Simulation summary

* reaction Co(iPr-amd)2* → Co(CH3CH(CH3)NC(CH3)NC(CH3)CH3)(iPr-amd)* + H* on Co/Si-terminated CoSi(100) precovered with 0.6 iPr-amd per nm², 1.56 nm² cell, iPr-amd: N,N'-diisopropylacetamidinate: RPBE//rev-vdW-DF2 (remark: an adsorbed state may be short-lived; DFT didn't follow the whole path; may be bound too weakly, as this method favours another spin; the reactant is unbound in this method, so this means little) activation energy from the adsorbed reactant 1.76 eV
* reaction Co(iPr-amd)2* → Co(CH3CH(CH3)NC(CH2)NCH(CH3)CH3)(iPr-amd)* + H* on Si-terminated CoSi2(111) precovered with 6.1 Co per nm², 1.49 nm² cell, iPr-amd: N,N'-diisopropylacetamidinate: r2SCAN+rVV10//rev-vdW-DF2 (remark: the same calculation in rev-vdW-DF2 missed its lab check on clean surfaces' barriers; the program warned about an electronic state; may include the slab's own magnetism; may be bound too weakly, as this method favours another spin) activation energy from the adsorbed reactant 0.82 eV
* Al(CH3)2Cl(ads) → Al(CH3)Cl(ads) + CH3(ads) on CoAl(110) (Al/Co termination, Al precoverage 14.3 nm⁻²), surface cell area 0.91 nm²: RPBE//rev-vdW-DF2 (remark: it may split as it lands) activation energy from the adsorbed reactant 0.03 eV
* reaction MoHCp2* → MoCp2* + H* on Si-terminated Mo5Si3(110): optB88-vdW//rev-vdW-DF2 (remark: the same calculation in rev-vdW-DF2 missed its lab check) activation energy from the adsorbed reactant 0.60 eV
* reaction Ir(hfac)(CO)2* → Ir(CO)2* + hfac* on Ir(211) precovered with 2.2 B per nm², 1.82 nm² cell, hfac: hexafluoroacetylacetonate: r2SCAN+rVV10//rev-vdW-DF2 (remark: the same calculation in rev-vdW-DF2 missed its lab check on clean surfaces' barriers; DFT didn't follow the whole path) activation energy from the adsorbed reactant 0.81 eV, TS energy vs. gas-phase reactant -3.08 eV
* Rh(CH2CHCH2)3* → Rh(CH2CHCH2)2(CH2CHCH)* + H* on Rh(111) already carrying 10.2 × 10¹⁴ O adatoms/cm², surface cell area 1.57 nm²: optB88-vdW//rev-vdW-DF2 (remark: the same calculation in rev-vdW-DF2 missed its lab check on clean surfaces' barriers; an adsorbed state may be short-lived) activation energy from the adsorbed reactant 0.78 eV
* dissociation of Al(N(CH3)2)F* into Al(N(CH3)2)* and F* on Al/Ru-terminated RuAl(110): RPBE//rev-vdW-DF2 (remark: the top lies below the separated reactants or products) activation energy from the adsorbed reactant 0.70 eV
* RuO4(ads) → RuO3(ads) + O(ads) on Ru(0001) at a CH3 precoverage of 5.9 nm⁻², surface cell area 1.02 nm²: RPBE//rev-vdW-DF2 (remark: an adsorbed state may be short-lived; it may split as it lands; the top lies below the separated reactants or products) activation energy from the adsorbed reactant -0.07 eV